{"compound": "clean Si(001)-(2×1) surface", "system": "band of the wag of SiH2 bonded to two Si (mixed with the twist of SiH2 bonded to two Si; one mode per cell) at the reacting site after the step Si2H6(g) → Si2H5* + H* (at the two atoms of one dimer (bare Si and bare Si)), 2.4 nm² cell", "method": "r2SCAN+rVV10", "remark": "not checked against measurements; this method's intensities are noisy on Si and Ge, and weak ones by twofold or more; the product may have lower forms", "infrared intensity (per cell, field normal to the surface) [km/mol]": 1.6}
{"compound": "amorphous SiO2 with 4.1 F per nm²", "system": "band of the antisymmetric Si-F stretch of F bonded to Si (one mode per cell), 1.5 nm² cell", "method": "rev-vdW-DF2", "remark": "not checked against measurements; one small patch, and a learned potential made the glass", "infrared intensity (per cell, field normal to the surface) [km/mol]": 75}